Simulation summary

Calculations on hexagonal N2 Ta1 V1 (space group P-6m2, #187) (-2% biaxial strain in the (0001) plane) with DFT (PBEsol) yield a softest optical mode frequency at q = 0 (negative if unstable) of 238.3 1/cm. With PET-OMAD-S (machine-learned potential), we obtain for tetragonal Hf1 Si2 W1 (space group P4/mmm, #123) a B0 of 172 GPa. With DFT (PBE), we obtain for tetragonal ordered BaZr0.5Ti0.5O3 (space group P4/mmm, #123) (+1% biaxial strain in the (100) plane) a CBM effective mass of 0.64 mₑ. Calculations on trigonal Al3 As2 P1 (space group P3m1, #156) (+0.5% biaxial strain in the (11-20) plane) with DFT (PBE) yield a cell length a of 4.011 Å, a lattice constant c of 19.69 Å, a calculated density of 3.182 g/cm³, a ⟨dNN⟩ of 2.435 Å, a minimum distance from P to its nearest neighbors of 2.394 Å and a maximum distance from P to its first-shell neighbors of 2.435 Å. With DFT (PBE), we obtain for cubic SrTiO3 (+2.4% uniaxial strain along [111], other dimensions held) an E_strained − E_unstrained of 6.057 meV/atom and a uniaxial stress (+ tensile, − compressive) of 7.121 GPa. Calculations on trigonal Mg1 Pb1 S1 Se1 (space group P3m1, #156) with DFT (PBE) yield a heat of formation of -0.81 eV per atom. With PET-OMat-S (machine-learned potential), we obtain for hexagonal ordered Ge1.5Si1.5N4 (space group P-6, #174) (+1.5% uniaxial strain along [1-100]) a volume per atom of 11.7 Å3/atom. With DFT (PBE), we obtain for orthorhombic Cr1 O4 Ta1 (space group Cmmm, #65) (-2% biaxial strain in the (001) plane) a volume per atom of 10.8 Å3/atom.